Simulation summary

titanium aluminum nitride TiAlN₂ (I4₁/amd), bromine trapped by the titanium vacancy, Br next to 6 N and 3 Ti and 1 Al, one Al atom moved from its own site to a site of Ti, including the vacancy's formation, Br taken from HBr with release of H2, removed Ti referred to the pure element
functional: RPBE on rescaled r2SCAN geometries
remark: not checked against measurements
dissolution energy neglecting zero-point vibrations: 10.13 eV
solution energy including r2SCAN zero-point energy: 10.15 eV

non-crystalline GeO₂, one N2 molecule, site of lowest insertion energy in one supercell, nearest atom of the unperturbed glass 3.22 Å from its center, tightest contact N–O 3.02 Å
functional: PBE0-D3(BJ) on r2SCAN+rVV10 geometries
remark: not checked against measurements; a learned potential made the glass
incorporation energy relative to the isolated gas species (negative if bound): -0.31 eV

molybdenum carbide Mo₂C (Pbcn), Pt on the Mo site
functional: r²SCAN
remark: not checked against measurements
Pt impurity formation energy, referenced to bulk Pt and bulk Mo: 1.55 eV

tungsten carbide WC (P6̄m2), Sn on the W site
functional: RPBE on r2SCAN geometries
remark: not checked against measurements
Sn impurity formation energy, referenced to bulk Sn and bulk W: 5.81 eV

Ni₂Al₃ intermetallic (P3̄m1), Cd on the Al site, lowest-energy inequivalent site
functional: RPBE on r2SCAN geometries
remark: not checked against measurements
Cd impurity formation energy, referenced to bulk Cd and bulk Al: 1.46 eV

Sb interstitial in a-WSi₂, largest-void insertion with ionic relaxation, mean of the per-site values
functional: PBEsol on r2SCAN geometries
remark: not checked against measurements; a learned potential made the glass
E_sol (ref. bulk Sb): 1.26 eV

Li interstitial in a-Ti₃₇Al₂₇C₃₆, largest-void insertion with ionic relaxation, mean of the per-site values
functional: PBEsol on r2SCAN geometries
remark: not checked against measurements; a learned potential made the glass; an estimate, as the glass settled further at some sites
E_sol (ref. bulk Li): 0.16 eV

rhodium silicide RhSi (Pnma), Sb at an interstitial site
functional: RPBE on r2SCAN geometries
remark: not checked against measurements; it pushes an atom of Si off its site
solution energy of Sb relative to bulk Sb: 3.46 eV

Ti₃SiC₂ (P6₃/mmc), vanadium at an interstitial site
functional: PBEsol on r2SCAN geometries
remark: not checked against measurements
solution energy of V relative to bulk V: 2.09 eV

tungsten carbide W₂C (P3̄1m), Ga on the C site, most stable of the symmetry-inequivalent sites, chemical-potential limits from the pure elements or the onset of spontaneous vacancies, other compounds neglected
functional: PBEsol on r2SCAN geometries
remark: not checked against measurements
heat of solution of bulk gallium at the W-rich limit: 4.68 eV
heat of solution of bulk gallium at the C-rich limit: 4.89 eV

Ti2AlC (P63/mmc), Sc on Al's site
functional: optB86b-vdW on r2SCAN geometries
remark: not checked against measurements
Sc impurity formation energy, referenced to bulk Sc and bulk Al: 1.12 eV

zirconium boride ZrB₂ (P6/mmm), Cr on the Zr site
functional: r²SCAN
remark: not checked against measurements; may not be converged with the cell's size
Cr impurity formation energy, referenced to bulk Cr and bulk Zr: 3.39 eV

TiSi2 (Fddd), K on Ti's site, rich limits set by the pure elements or spontaneous vacancies, ignoring other compounds
functional: PBEsol on r2SCAN geometries
remark: not checked against measurements
heat of solution of bulk potassium at the Ti-rich limit: 7.52 eV
heat of solution of bulk potassium at the Si-rich limit: 5.51 eV

tantalum nitride TaN (P6̄2m), Ir on the Ta site, most stable of the symmetry-inequivalent sites, chemical-potential limits from the pure elements or the onset of spontaneous vacancies, other compounds neglected
functional: optB86b-vdW on r2SCAN geometries
remark: not checked against measurements; may not be converged with the cell's size
heat of solution of bulk iridium at the Ta-rich limit: 3.83 eV
heat of solution of bulk iridium at the N-rich limit: 1.15 eV

non-crystalline MgSiO₃, one N2 molecule, site of lowest insertion energy in one supercell, nearest atom of the unperturbed glass 2.58 Å from its center, tightest contact N–Mg 2.44 Å
functional: PBE0-D3(BJ) on r2SCAN+rVV10 geometries
remark: not checked against measurements; a learned potential made the glass
incorporation energy relative to the isolated gas species (negative if bound): -0.23 eV

Mo interstitial in a-ZrO₂, charge +3, Fermi level at the gap centre, ⟨lowest-energy site⟩ averaged over the simulation cells
functional: DD-PBE0 on r2SCAN geometries
remark: not checked against measurements; a learned potential made the glass
E_sol (ref. free Mo atom): -6.29 eV

ruthenium silicide RuSi (Pm3̄m), Be on the Si site
functional: r²SCAN
remark: not checked against measurements; may not be converged with the cell's size
Be impurity formation energy, referenced to bulk Be and bulk Si: -0.53 eV

nickel silicide Ni₃Si (Pm3̄m), sulfur trapped by the nickel vacancy, S with 11 Ni and 1 Si neighbors, one Si leaving its site to form the antisite Si_Ni, incl. vacancy formation, μ_S from S₂(g), μ_Ni from pure Ni
functional: RPBE on rescaled r2SCAN geometries
remark: not checked against measurements
dissolution energy neglecting zero-point vibrations: 1.78 eV
solution energy including r2SCAN zero-point energy: 1.80 eV

non-crystalline As₂Se₃, one H2O molecule, site of lowest insertion energy in one supercell, nearest atom of the unperturbed glass 1.5 Å from its center, tightest contact H–Se 2.37 Å
functional: r2SCAN+rVV10
remark: not checked against measurements; a learned potential made the glass
incorporation energy relative to the isolated gas species (negative if bound): -0.53 eV
zero-point correction to the dissolution energy: 0.07 eV

nickel silicide NiSi₂ (Fm3̄m), Ge on the Si site, chemical potentials bounded by the elemental phases or spontaneous vacancy formation, competing compounds not considered
functional: RPBE on r2SCAN geometries
remark: not checked against measurements
heat of solution of bulk germanium at the Ni-rich limit: -0.03 eV
heat of solution of bulk germanium at the Si-rich limit: 0.44 eV

Rh_i in a-C:H with 36 at.% H, charge +1, Fermi level at the gap centre, ⟨lowest-energy site⟩ averaged over the simulation cells
functional: DD-PBE0 on r2SCAN geometries
remark: not checked against measurements; the glass is a bond-switching model; the glass settled further in some cells
E_sol (ref. free Rh atom): -1.84 eV

titanium nitride Ti₂N (P4₂/mnm), P at an interstitial site, ground-state site, P displaces host N from its site, 6-fold Ti coordination, ejected N off the lattice, P from gaseous P2
functional: PBEsol on rescaled r2SCAN geometries
remark: not checked against measurements; the lowest interstitial has a host atom off its site, which may take a high barrier to reach; in the undisturbed crystal it would dissolve less, bind to vacancies more strongly and perhaps move faster
dissolution energy neglecting zero-point vibrations: -0.47 eV
solution energy including r2SCAN zero-point energy: -0.41 eV

AuAl₂ intermetallic (Fm3̄m), Br at an interstitial site, ground-state interstitial configuration, 4 Al + 1 Au nearest neighbours of Br, Au host atoms displaced from ideal positions, μ_Br from Br₂ gas
functional: r²SCAN
remark: not checked against measurements; the lowest interstitial has a host atom off its site, which may take a high barrier to reach; in the undisturbed crystal it would dissolve less, bind to vacancies much more strongly and perhaps move faster
dissolution energy neglecting zero-point vibrations: 2.96 eV
ZPE-corrected solution energy: 2.97 eV

PtAl₂ intermetallic (Fm3̄m), Li on the Pt site, chemical potentials bounded by the elemental phases or spontaneous vacancy formation, competing compounds not considered
functional: RPBE on r2SCAN geometries
remark: not checked against measurements
heat of solution of bulk lithium at the Pt-rich limit: 3.39 eV
heat of solution of bulk lithium at the Al-rich limit: 0.76 eV

Ni2Si (Pnma), K on Si's site
functional: RPBE on r2SCAN geometries
remark: not checked against measurements
K impurity formation energy, referenced to bulk K and bulk Si: 5.93 eV

tantalum aluminum carbide Ta₂AlC (P6₃/mmc), Mn at an interstitial site
functional: r²SCAN
remark: not checked against measurements
solution energy of Mn relative to bulk Mn: 1.96 eV

zirconium nitride ZrN (Fm3̄m), Ga on the N site, chemical potentials bounded by the elemental phases or spontaneous vacancy formation, competing compounds not considered
functional: r²SCAN
remark: not checked against measurements
heat of solution of bulk gallium at the Zr-rich limit: 3.09 eV
heat of solution of bulk gallium at the N-rich limit: 5.31 eV

tungsten nitride WN (Pm3̄m), Sc on the W site
functional: PBEsol on r2SCAN geometries
remark: not checked against measurements
Sc impurity formation energy, referenced to bulk Sc and bulk W: -0.58 eV

ruthenium oxide RuO₂ (P4₂/mnm), N at an interstitial site, lowest-energy site, kick-out configuration with N on the O site, N coordinated by 1 O, host O displaced from lattice sites, N referenced to N₂ gas
functional: r²SCAN
remark: not checked against measurements; run without spin, though r2SCAN would give the crystal moments
dissolution energy neglecting zero-point vibrations: 3.94 eV
ZPE-corrected solution energy: 3.98 eV

vanadium aluminum carbide V₂AlC (P6₃/mmc), Ge at an interstitial site
functional: r²SCAN
remark: not checked against measurements
solution energy of Ge relative to bulk Ge: 3.63 eV

molybdenum carbide MoC (P6̄m2), Sn on the C site
functional: r²SCAN
remark: not checked against measurements
Sn impurity formation energy, referenced to bulk Sn and diamond: 8.38 eV

tantalum carbide Ta₂C (P3̄m1), Nb on the Ta site, chemical potentials bounded by the elemental phases or spontaneous vacancy formation, competing compounds not considered
functional: optB86b-vdW on r2SCAN geometries
remark: not checked against measurements
heat of solution of bulk niobium at the Ta-rich limit: 0.16 eV
heat of solution of bulk niobium at the C-rich limit: -0.83 eV